| crystal | symmetry | case | method | remark | result | experimental value |
|---|---|---|---|---|---|---|
| ZrAl8B18 | C2/c | middle pair | HSE06 | doubtful: it includes the strain energy of another functional's geometry | pair binding energy (negative = bound) 0.236 eV | - |
| Mn3Ir3Co3Pb2Si | Imm2 | - | HSE06 | - | density of states within about 0.4 eV of the Fermi energy 0.323 states/eV per atom; spin polarization near the Fermi level 8.26 %; max. atomic spin moment ms 4.085 Bohr magnetons; E_mix (ref. MnIrCoPb and MnIrCoSi, both F-43m) 13.67 meV atom⁻¹ | - |
| Zr3Ti3SiAs2 | P-62m | - | LDA | - | density of states within about 0.2 eV of the Fermi energy 0.432 states/eV per atom | - |
| Ni | R-3m | (10-11) surface, 10.5 Å film | PBEsol | - | work function Φ 5.1 eV | Ni (phase not stated): work function 5.15 eV (thermionic) |
| Ba2Ga2O5 | C2/m | - | HSE06 | - | calculated VBM–CBM gap 4.5 eV | - |
| Na2PtS2 | Immm | (100) surface, 10.6 Å film | LDA | doubtful | work function Φ 4.5 eV | - |
| Hf7TiC8 | C2/m | neutral C vacancy (site 3 of 3), 32-atom cell | HSE06 | - | density of states within about 0.4 eV of the Fermi energy 0.126 states/eV per atom | - |
| (010)-oriented Ag2Cu2TeO6 surface | C2/m | 13.2 Å thick film | HSE06 | not the ground state | calculated VBM–CBM gap 1.9 eV | - |